Computed values

Within r2SCAN ΔSCF on r2SCAN+rVV10 geometries, a Hf atom (bonded to 3 N and 5 C, and to F of the surface) of intact adsorbed HfCp(NMe2)3 on amorphous HfO2 surface at a coverage of 6.7 F atoms per nm² (at a coverage of 0.84/nm²) (remark: not checked against measurements; one small patch, and a learned potential made the glass; the surface is metastable, as it has a lower form; less sure for a transition metal in a compound) is found to have a Hf 4f7/2 XPS chemical shift relative to hafnium bonded to 3 N and 5 C in gaseous cyclopentadienyl tris(dimethylamino)hafnium of 1.63 eV, an initial-state part of the Hf 4f7/2 shift (relative to Hf bonded to 3 N and 5 C in gaseous HfCp(NMe2)3) of 2.57 eV and a final-state (screening) part of the Hf 4f7/2 shift (relative to Hf bonded to 3 N and 5 C in gaseous HfCp(NMe2)3) of -0.94 eV.